Computed values

Compound	Symmetry	System	Method	Remark	Result	experiment
AgAlGeSe4	I-4, #82	neutral Ag_Se, 35-atom supercell	r2SCAN	-	theoretical width of the largest electronic gap close to EF 0.730 eV; theoretical highest occupied to lowest unoccupied eigenvalue gap 0.000 eV	undoped AgAlGeSe4 (phase not stated): optical gap = 2.02 eV (298 K)
Mn2Pt5Zn(1 0 0) surface	Pbam, #55	13.6 Å thick	SOGGA	-	net spin moment 1.1 μ_B/atom	-
ordered CdS0.375Se0.625	P3m1, #156	Br_Se (site 2 of 5), on 1 of 15 sublattice sites	PBEsol	-	energy of substitution 0.4 eV	-
Sb2OS2(1 1 0) surface	Cmc21, #36	3.7 Å thick	HSE06	-	theoretical energy gap 2.3 eV	-
layered LiRhO2	R-3m	neutral Rh-on-Li antisite, 28-atom cell	HSE06	-	average nearest-neighbor outward relaxation at the defect site 0.061 Å; largest displacement magnitude among host-lattice atoms 0.069 Å	-
In5AlP4Sb2	P1, #1	Ge_P (site 2 of 4), on 1 of 8 sublattice sites	r2SCAN	-	energy of substitution 1.4 eV	-
Sn3GeSi2	I-4m2, #119	neutral V_Sn (next to 2 Ge and 2 Si), 30-atom supercell	HSE06	-	theoretical width of the largest electronic gap close to EF 0.271 eV; theoretical highest occupied to lowest unoccupied eigenvalue gap 0.000 eV	-
Rb4Hg2O(1 1 0) surface	C2/m, #12	4.1 Å thick	PBEsol	-	surface energy per unit area 0.2 J/m²	-
Sc2Sb2SeS5	Pm	-	LDA	doubtful: it includes the strain energy of another functional's geometry	ΔH_mix relative to ScSbSe3 (P21/m) and ScSbS3 (P21/m) -0.032 meV atom⁻¹	-
laitakarite (Bi4Se3)	R-3m	Cd substituting for Bi (3-fold site), 1 in 16	r²SCAN+D3(BJ)	-	a-axis length 4.212 Å; lattice parameter c 41.37 Å; mean distance between the dopant and its 3 nearest neighbours 3.074 Å; lattice volume change on a per-atom basis -1.096 %	-
Al2Se5	C2/m	neutral Al vacancy, 42-atom cell	r²SCAN+D3(BJ)	doubtful: the moment doesn't fit the electron count, so bands are partly filled on this k-mesh	total spin moment per cell 0.745 μ_B; largest atomic spin magnetic moment 0.079 μ_B	-
K2ScSbTe4	P2/m, #10	-	PBEsol	-	V/N 33 Å^3/atom	-
Ca2CrNbO6	P21/c, #14	neutral V_Cr, 40-atom supercell	HSE06	not the ground state	average nearest-neighbor outward relaxation at the defect site 0.162 Å; largest displacement magnitude among host-lattice atoms 0.343 Å	-
LiTiSi2O6(0 0 1) surface	C2/c, #15	7.4 Å thick	HSE06	-	surface energy per unit area 1.9 J/m²	-
Ga2SiS(1 1 0) surface	I-42d, #122	11.7 Å thick	PBEsol	-	electron affinity (EA) 4.2 eV	-
Ti12PtIn3	P4/mmm, #123	neutral V_Ti (site 1 of 5), 32-atom supercell	r2SCAN	-	average nearest-neighbor outward relaxation at the defect site -0.089 Å; largest displacement magnitude among host-lattice atoms 0.221 Å	-